r2SCAN meta-GGA gives YbCdGe (P-62m) an interband ε2 (3 eV) of 20 and an interband ε2 (5 eV) of 5.7.

r2SCAN meta-GGA predicts that MoMnCo2 (Fm-3m) has an interband ε2 (3 eV) of 26 and an interband ε2 (5 eV) of 8.2.

r2SCAN meta-GGA predicts that Mn5B3 (I4/mcm) has an interband ε2 (0.5 eV) of 68, an interband ε2 (0.75 eV) of 48, an interband ε2 (1 eV) of 44, an interband ε2 (1.25 eV) of 39, an interband ε2 (1.5 eV) of 32 and an interband ε2 (2 eV) of 27.

r2SCAN meta-GGA predicts that LaYInGa (P4mm) has an interband ε2 (3 eV) of 11 and an interband ε2 (5 eV) of 5.2.

r2SCAN meta-GGA predicts that Ca2Cu3AuGe4 (P-4m2) has an interband ε2 (0.5 eV) of 43, an interband ε2 (0.75 eV) of 38, an interband ε2 (1 eV) of 23, an interband ε2 (1.25 eV) of 27, an interband ε2 (1.5 eV) of 20 and an interband ε2 (2 eV) of 7.8.

r2SCAN meta-GGA predicts that SrPdAl3 (Cmcm) has an interband ε2 (0.5 eV) of 55, an interband ε2 (0.75 eV) of 51, an interband ε2 (1 eV) of 41, an interband ε2 (1.25 eV) of 33, an interband ε2 (1.5 eV) of 24 and an interband ε2 (2 eV) of 16.

r2SCAN meta-GGA predicts that Sr3Pd8Ag (R3m) has an interband ε2 (3 eV) of 9.5 and an interband ε2 (5 eV) of 5.7.

r2SCAN meta-GGA gives Ni6SnSb (P4/mmm) an interband ε2 (0.5 eV) of 20, an interband ε2 (0.75 eV) of 35, an interband ε2 (1 eV) of 68, an interband ε2 (1.25 eV) of 59, an interband ε2 (1.5 eV) of 44 and an interband ε2 (2 eV) of 18.